Calculated properties

HfCl4 adsorbed on a full inhibitor layer of butanoic acid (bound by nPrCOOH + NH2* → C4H7O2* + NH3; 4.3 per nm²), less one molecule per cell, on amorphous Si₃N₄ with surface densities of 4.3 NH₂ and 4.3 NH per nm² (1.16 nm² surface unit cell) was studied in HSE06-D3(BJ)//r²SCAN+rVV10 (remark: not checked against measurements; one patch of a glass that a learned potential made; the slab has a lower form), where its adsorption energy of the intact molecule, negative when bound equals -1.60 eV.
Within rev-vdW-DF2//r²SCAN+rVV10, MoCl5 adsorbed on a full inhibitor layer of methanesulfonic acid (bound by MeSO3H → CH3SO3* + ½ H2; 6.1 per nm²) on bare (110) face of tungsten (1.48 nm² surface unit cell) (remark: not checked against measurements; the adsorbed precursor is ionized, so this holds only at about one per cell) is found to have an adsorption energy of the intact molecule, negative when bound of -1.65 eV.
Tetrakis(dimethylamido)hafnium adsorbed on a full inhibitor layer of trimethoxy(phenyl)silane (bound by SiPh(OMe)3 + H* → SiC8H11O2* + CH4O; 2.1 per nm²), less one molecule per cell, on OH-terminated amorphous SiO₂ (4.1 OH nm⁻²) (1.45 nm² surface unit cell) was studied in HSE06-D3(BJ)//r²SCAN+rVV10 (remark: not checked against measurements; one patch of a glass that a learned potential made; the reference layer relaxed to a lower form; the slab has a lower form), where its adsorption energy of the intact molecule, negative when bound equals -1.14 eV.
Benzoic acid adsorbed on bare (0001) face of ruthenium (1.01 nm² surface unit cell) was studied in optB88-vdW//r²SCAN+rVV10 (remark: not checked against measurements), where its adsorption energy of the intact molecule, negative when bound equals -2.57 eV.
Within optB88-vdW//r²SCAN+rVV10, diethylzinc adsorbed on amorphous Al2O3 with 7.2 OH per nm² (1.11 nm² cell) (remark: not checked against measurements; one patch of a glass that a learned potential made; the slab has a lower form) is found to have an adsorption energy of the intact molecule, negative when bound of -1.09 eV.
Within optB88-vdW//r²SCAN+rVV10, MoO2Cl2 adsorbed on clean TiN(100) (1.16 nm² surface unit cell) (remark: not checked against measurements) is found to have an adsorption energy of the intact molecule, negative when bound of -4.36 eV.
(cyclopentadienyl)tris(dimethylamido)hafnium adsorbed on OH-terminated amorphous TiO₂ (4.1 OH nm⁻²) (1.46 nm² surface unit cell) was studied in rev-vdW-DF2//r²SCAN+rVV10 (remark: not checked against measurements; one patch of a glass that a learned potential made; the adsorbed molecule has a nearly broken bond), where its adsorption energy of the intact molecule, negative when bound equals -1.44 eV.
3-hexyne adsorbed on bare (110) face of molybdenum (1.12 nm² surface unit cell) was studied in optB88-vdW//r²SCAN+rVV10 (remark: not checked against measurements), where its adsorption energy of the intact molecule, negative when bound equals -4.00 eV.
Within ωB97M-V//r²SCAN+rVV10, H2 adsorbed on a full inhibitor layer of trimethoxy(propyl)silane (bound by Si(nPr)(OMe)3 + H* → SiC5H13O2* + CH4O; 2.5 per nm²) on OH-terminated amorphous HfO₂ (6.7 OH nm⁻²) (1.19 nm² surface unit cell) (remark: r2SCAN+rVV10 missed its lab check on layers' densities and losses; one patch of a glass that a learned potential made; the reference surface relaxed to a lower form) is found to have an adsorption energy of the intact molecule, negative when bound of -0.06 eV.